SCAN predicts that WAg in Pm-3m (remark: doubtful: it includes the strain energy of another functional's geometry) has an energy difference ΔE with respect to the Cmmm phase of 611.8 meV per atom.
r2SCAN+rVV10 gives CoFe in R-3m (remark: doubtful: it includes the strain energy of another functional's geometry) an energy difference ΔE with respect to the Cmmm phase of 74.13 meV per atom.
EAM (force field) gives TaW in R-3m an energy difference ΔE with respect to the Cmmm phase of 172.1 meV per atom.
PET-OMat-S (machine-learned potential) gives V<sub>2</sub>S<sub>5</sub> in I4/mmm an energy difference ΔE with respect to the Cmmm phase of 72.79 meV per atom.
LAK predicts that RuFe in R-3m (remark: not the ground state; doubtful: it includes the strain energy of another functional's geometry) has an energy difference ΔE with respect to the Cmmm phase of 176.5 meV per atom.
GGA-PBE predicts that Nb2O5 in Pmmn has an energy difference ΔE with respect to the Cmmm phase of -20.47 meV per atom.
GGA-PBEsol gives BiTaO4 in I41/amd an energy difference ΔE with respect to the Cmmm phase of 10.04 meV per atom.
GGA-PBE predicts that CoCu in Pm-3m (remark: doubtful: it includes the strain energy of another functional's geometry) has an energy difference ΔE with respect to the Cmmm phase of 86.64 meV per atom.
GGA-PBE predicts that Ta<sub>2</sub>O<sub>5</sub> in Cmmm (started as P2/m) has an energy difference ΔE with respect to the Cmmm phase of 0.00 meV per atom.
PET-OMat-S (machine-learned potential) predicts that B2 W<sub>0.5</sub>Mo<sub>0.5</sub> has an energy difference ΔE with respect to the Cmmm phase of -12.32 meV per atom.
r²SCAN gives RuCo in R-3m (remark: not the ground state; doubtful: it includes the strain energy of another functional's geometry) an energy difference ΔE with respect to the Cmmm phase of -39.44 meV per atom.
GGA-PBE predicts that Mg3ZnO4 in P4/mmm (remark: doubtful: it includes the strain energy of another functional's geometry) has an energy difference ΔE with respect to the Cmmm phase of -0.11 meV per atom.